According to r2SCAN meta-GGA, a (110)-oriented surface of cubic Rb2Sn2O3 (rubidium tin oxide) (space group I2_13) (remark: may be polar) has a surface energy of 0.51 J/m².
According to r2SCAN meta-GGA, a (10-13)-oriented surface of trigonal Ca7BeZn16Sb16 (calcium beryllium zinc antimonide) (space group P3m1) (remark: perhaps lowered by a distortion) has a surface energy of 0.46 J/m².
According to r2SCAN meta-GGA, a (230)-oriented surface of orthorhombic ordered Mg0.75Zn0.25S (space group Pmn2_1) has a surface energy of 0.59 J/m².
According to r2SCAN+rVV10, the (11-21) surface of La3Dy3Cu2Si2S14 (space group P3) has a surface energy of 0.91 J/m².
According to r2SCAN meta-GGA, the (10-14) surface of AgMg26Se26At (space group R3m) has a surface energy of 0.51 J/m².
According to r2SCAN meta-GGA, a (311)-oriented surface of cubic CaSc2O4 (calcium scandium oxide) (space group Fd-3m) has a surface energy of 1.37 J/m².
According to DFT (PBEsol), a (331)-oriented surface of orthorhombic Ti8SnO (titanium tin oxide) (space group C222_1) has a surface energy of 1.94 J/m².
At the r2SCAN+rVV10 level, a (110)-oriented surface of orthorhombic IrAsSe (space group Pca2_1) shows a surface energy of 1.61 J/m².